Within DFT-r2SCAN, a vacant Si site near the boundary between Si$_{4}$O$_{5}$N$_{2}$ and a Si(001) substrate (in the silicon, 1.0 Å away from interface 1) (remark: one site in one model; one charge is only metastable; its rebonding leaves an atom further out short of a bond; the same calculation in HSE06 missed its lab check) is found to have a +2/+1 CTL with respect to the VBM of Si of -0.28 eV.

Within TASK, H interstitial near the Si(001) interface with HfSiO$_{4}$ (0.6 Å into the Si from interface 1, the upper (001) face of Si against HfSiO4, bonded to 1 O at charge +1, bonded to 2 Hf at charge -1) (remark: one site in one model; one charge is only metastable; its depth differs with its charge; the same calculation in HSE06 missed its lab check) is found to have a +1/0 CTL with respect to the VBM of Si of 1.41 eV and a 0/-1 CTL with respect to the VBM of Si of -0.06 eV.

Hf on the Si site near the interface of HfO$_{2}$ on Si(001) (at 0.4 Å from interface 2 into a-HfO$_{2}$ (bottom Si(001) face / a-HfO$_{2}$), site bonded to 2 O plus 2 Si) was studied in DFT-HSE06 (remark: one site in one model; one charge is only metastable; the glass itself may hold the carrier; includes a wider rearrangement of the stack; this method missed its lab check), where its 0/-1 CTL with respect to the VBM of Si equals 1.70 eV, its energy from the 0/-1 defect level up to the conduction band minimum of silicon equals -0.57 eV, its trap energy E$_{T}$ − E$_{V}$ for the 0/-1 transition, with respect to the a-HfO$_{2}$ valence band equals 4.55 eV and its (0/-1) charge transition level below the CBM of amorphous HfO$_{2}$ equals 1.00 eV.

Within DFT-r2SCAN, an O vacancy with added 2 H near the interface of SiO2 on Si(001) (model 3) (in the silicon, 0.3 Å away from interface 1) (remark: one site in one model; one charge is only metastable; the same calculation in HSE06 missed its lab check) is found to have a +2/+1 CTL with respect to the VBM of Si of -0.04 eV, a +2/0 CTL with respect to the VBM of Si of -0.81 eV and a +1/0 CTL with respect to the VBM of Si of -1.59 eV.